First-principles data

1. monoclinic HfO₂ (P2₁/c), substitutional Mo on the Hf site, [defect] = 1×10²⁰ cm⁻³, q = +2, ignoring scattering from mobile carriers: PBEsol (partly with r2SCAN force constants) + T-matrix and Boltzmann transport (remark: the same calculation in r2SCAN missed its lab check on dopants that give free carriers; the defect's scattering is probably a little low; the host's anharmonic force constants fit less well than usual) average inverse phonon lifetime due to defects at 1.5 THz 1.5 ns⁻¹, average inverse phonon lifetime due to defects at 2 THz 5.3 ns⁻¹, average inverse phonon lifetime due to defects at 3 THz 29 ns⁻¹, average inverse phonon lifetime due to defects at 4 THz 51 ns⁻¹, average inverse phonon lifetime due to defects at 6 THz 72 ns⁻¹, average inverse phonon lifetime due to defects at 8 THz 120 ns⁻¹
2. a-In–Ga–Zn–O with cation ratio In:Ga:Zn = 4:2:3, 12 O atoms (those within 4 Å of the defect) at an O vacancy (charge 0; the missing O was bonded to 2 In and 2 Zn; nearest metals In at 1.7 Å, In at 2.2 Å, Zn at 2.2 Å, Zn at 2.6 Å and In at 3.4 Å): r2SCAN (remark: not checked against measurements; a learned potential made the glass) mean initial-state ΔEB(O 1s) relative to the same atoms with no defect -0.07 eV
3. bare W(110), C atom (in CH3; bonded to 3 H, and to 3 W of the surface) of reacted AlMe2(OiPr) (split into C4H10AlO (on W) and CH3 (on W)), coverage 0.88 per nm²: r2SCAN on r2SCAN+rVV10 geometries (remark: other products may be lower) ground-state Bader charge of C -0.60 e, Bader charge of C with the core hole (hole charge included) -1.32 e, ΔN_Bader of the adsorbate (core-hole state minus ground state, overestimates charge transfer) 0.65
4. isolated Mn⁰–As⁰ atom pair, most stable electronic state found, E = 0 for the dissociated atoms: scalar-relativistic MP2 (remark: not checked against measurements; less sure, as one determinant describes the pair poorly) two-body interaction energy at 1 Å separation 105.6 eV, two-body interaction energy at 1.1 Å separation 66.66 eV, two-body interaction energy at 1.2 Å separation 42.88 eV
5. densified non-crystalline SiO₂, reaction Si-O + HF → Si-F + H-O of one molecule with one Si-O bond, one typical scissile bond of 1.63 Å in the bare host, first coordination shell of the Si to be attacked: 4 O, of the leaving O: 2 Si subtending 148°: r2SCAN+rVV10 (remark: the glass is a bond-switching model) net Bader charge of the silicon atom under attack 3.26 e, Bader charge on the leaving O atom -1.64 e
6. bare Mo(110) slab, C atom (in C2H6Si; bonded to 3 H and Si) of the adsorbed product of the step SiMe3* → SiMe2* + Me* (earlier: SiMe3(NMe2) dissociates at its bond to NMe2), adsorbed at a surface density of 0.89 × 10¹⁴ per cm²: PBEsol ΔSCF on r2SCAN+rVV10 geometries (remark: its lab check passed, but had no case like this; the product may have lower forms) C 1s binding energy (referenced to the Fermi level, calibrated to one measured line) 283.99 eV
7. BCl(a) → B(a) + Cl(a) dissociation step on the Rh(111) facet: optB88-vdW//rev-vdW-DF2 (remark: the same calculation in rev-vdW-DF2 missed its lab check) activation energy from the adsorbed reactant 1.10 eV
8. gas-phase reaction InMe2(OSiMe3) → InMe2 + OSiMe3: a collision-limit estimate on PBE0-D3(BJ) (remark: not checked against measurements) log10 k∞ (s⁻¹), upper bound, 200 °C -24.1, log10 k∞ (s⁻¹), upper bound, 300 °C -16.4, log10 k∞ (s⁻¹), upper bound, 400 °C -11.1
9. isolated He⁰–I⁰ atom pair, most stable electronic state found, E = 0 for the dissociated atoms: scalar-relativistic Hartree-Fock (remark: not checked against measurements) two-body interaction energy at 2.4 Å separation 0.335 eV, two-body interaction energy at 2.6 Å separation 0.175 eV, two-body interaction energy at 2.8 Å separation 0.090 eV, two-body interaction energy at 3 Å separation 0.045 eV
10. cubic aluminum arsenide AlAs (F-43m), Tl_Al at the ISF on the (111) plane, charge state 0: r2SCAN (remark: not checked against measurements) segregation energy at the site closest to the fault plane (negative = bound) -0.015 eV, segregation energy at the lowest-energy site near the fault (negative = bound) -0.021 eV, Δγ per 1% of sites (dilute random solution estimate) 0.1 mJ/m²
11. amorphous gallium zinc oxide with an atomic Ga:Zn ratio of 1:2, Ga atom (bonded to 4 O; 3.92 Å from the defect) at an O vacancy (charge +2; the missing O was bonded to 4 Zn; nearest metals Zn at 2.1 Å, Zn at 2.4 Å, Zn at 2.5 Å, Zn at 2.9 Å and Ga at 3.0 Å): LAK on r2SCAN geometries (remark: such values missed their lab check; a learned potential made the glass; includes a lasting rearrangement of the glass) ⁷¹Ga NMR quadrupolar coupling parameter C_Q 22.2 MHz
12. gas-phase DEA channel As(NH₂)₂ + e⁻ → As(NH₂) + NH₂⁻: PBE0-D3(BJ)//ωB97X-D3(BJ) (remark: not checked against measurements; a ground state's spin is unsure) thermodynamic threshold energy at 0 K 2.25 eV
13. wurtzite Al0.67Sc0.33N with Hf on 18.8% of the cation sites and compensating vacancies on 6.25% of the cation sites, stress-free, one quasi-random Al20Sc16Hf9N48 cell: r2SCAN+rVV10 open-circuit LA velocity along c, vL^D 6.65 km s⁻¹
14. 3-layer H-MoTe₂ slab in the AbA/CaC/AbA configuration, site order bottom to top, uppercase = anion, symmetric double-gate doping, Tel = 300 K, fixed ions: LDA (remark: not checked against measurements) carrier fraction in layer 1 (counted from the bottom) at 0.3×10¹³ cm⁻² hole doping 0.28, carrier fraction in layer 2 (counted from the bottom) at 0.3×10¹³ cm⁻² hole doping 0.43, carrier fraction in layer 3 (counted from the bottom) at 0.3×10¹³ cm⁻² hole doping 0.28, share of the conduction electrons in layer 1 from the bottom at n2D = 0.3×10¹³ cm⁻² 0.23, share of the conduction electrons in layer 2 from the bottom at n2D = 0.3×10¹³ cm⁻² 0.54, share of the conduction electrons in layer 3 from the bottom at n2D = 0.3×10¹³ cm⁻² 0.23
15. adlayer of NH on Si-terminated TiSi₂(111) in the C54 phase, supercell area of 1.36 nm²: RPBE//rev-vdW-DF2 (remark: not checked against measurements) ΔEf per adsorbate at 0.7 nm^-2 vs. NH₃(g) and H₂(g), mean 0.02 eV
16. the gas-phase dissociation InF3(SMe2) → InF3 + Me2S: B2GP-PLYP-D3(BJ)//ωB97X-D3(BJ) (remark: not checked against measurements) bond strength (BDE, 0 K) 1.38 eV
17. gas-phase ion-pair formation e⁻ + CMe4 → tBu⁺ + CH3⁻ + e⁻, parent molecule: neopentane: B2GP-PLYP-D3(BJ)//ωB97X-D3(BJ) (remark: not checked against measurements) thermodynamic threshold energy at 0 K 10.32 eV
18. polar Pca2₁ Hf₀.₅Zr₀.₅O₂ containing B on 12.5% of cation sites together with compensating O-site vacancies on 3.12% of O sites, no applied stress, one SQS realization with cell contents Hf₁₄Zr₁₄B₄O₆₂: r2SCAN+rVV10 (remark: not checked against measurements) mean electronic dielectric constant 4.54
19. AlN(10-10), with one NH2 on each top Al and one H on each top N, Al atom (in C2H5Al; bonded to C, and to 3 N of the surface) of the adsorbed product of the step N-H* + N-AlEt2* → (N)2AlEt* + C2H6 (earlier: AlEt3 monomer binds at N-H and loses Et as C2H6), coverage 1.08 per nm²: r2SCAN on r2SCAN+rVV10 geometries (remark: the product may have lower forms) ground-state Bader charge of Al 2.35 e, Bader charge of Al with the core hole (hole charge included) 2.51 e, ΔN_Bader of the adsorbate (core-hole state minus ground state, overestimates charge transfer) 0.54
20. the reaction SiClI3* → SiClI2* + I* on Si-terminated MnP-type RhSi(011) (axes b < a < c): harmonic transition-state theory on optB88-vdW//rev-vdW-DF2 (remark: the same calculation in rev-vdW-DF2 missed its lab check on barriers; a reactant or product has no intact minimum; further bonds break past the saddle) base-10 logarithm of the forward reaction rate constant in s⁻¹ at 200 °C 12.4, base-10 logarithm of the forward reaction rate constant in s⁻¹ at 300 °C 12.4, base-10 logarithm of the forward reaction rate constant in s⁻¹ at 400 °C 12.4, log10 γ at 300 °C, γ = reaction probability per gas-surface collision 0.0
21. bixbyite In₂O₃, substitutional N on the O site, charge +3, spin 1, about C1 symmetry, nucleus: In with 5 O at 2.06 to 2.37 Å and 1 N at 2.32 Å, 2.32 Å from the atom with the most spin: PBEsol on HSE06 geometries indium-115 quadrupole coupling constant eQV_zz/h 468 MHz, net spin within the atom's Voronoi cell 0.020 electrons
22. amorphous Si₃N₄ with surface densities of 4.3 NH₂ and 4.3 NH per nm², reaction N-H* + Ta(NtBu)(NMe2)3 → N-Ta(NtBu)(NMe2)2* + HNMe2 (Ta(NtBu)(NMe2)3 = (tert-butylimido)tris(dimethylamido)tantalum), A = 1.16 nm², P = 10 Pa: transition-state theory on optB88-vdW//r2SCAN+rVV10 (remark: r2SCAN+rVV10 missed its lab check on sticking probabilities; crowded by its periodic images; its edge-sharing tetrahedra may be unusually reactive; one patch of a glass that a learned potential made; the slab has a lower form) kB T² d ln k/dT for the reaction from the adsorbed state at 250 °C 0.47 eV, lg(k/s⁻¹) for the reaction starting from the adsorbed state, 250 °C 6.6, log10 of the reverse rate constant in s⁻¹ at 250 °C 6.6, log10 γ (γ = reaction probability per collision) at 250 °C -0.8
23. aqueous cleavage of the Si-Si bond of Si(BH3⁻)(SiH3)(OH)-SiH3 (a cluster model of silicon with boron) by water, neat H₂O, direct path not via an adduct, 3 added explicit H₂O: DLPNO-CCSD(T)/CBS//B3LYP-D4 plus ωB97M-V/SMD solvation (remark: this method missed its lab check) Gibbs free energy of the reactant complex relative to the separated reactants at 25 °C 17.4 kJ/mol, Gibbs energy at 25 °C of transition state 1 (Si–O formation with Si–Si scission) with respect to the infinitely separated reactants 124.7 kJ/mol, Gibbs free energy of the intermediate (bond cleaved, new group on the central atom) relative to the separated reactants at 25 °C 107.4 kJ/mol, relative free energy of the product complex (PC) at 25 °C, with the sum of the isolated reactants set to zero -72.3 kJ/mol
24. SiH₃N(CH₃)₂(ads) → SiH₂N(CH₃)₂(ads) + H(ads) on Si-terminated IrSi(011) (axes b < a < c): rev-vdW-DF2 (remark: this method missed its lab check; it probably has a faster way to split; the saddle is mainly another motion than the bond's breaking) saddle-point energy with respect to the gaseous reactant -1.43 eV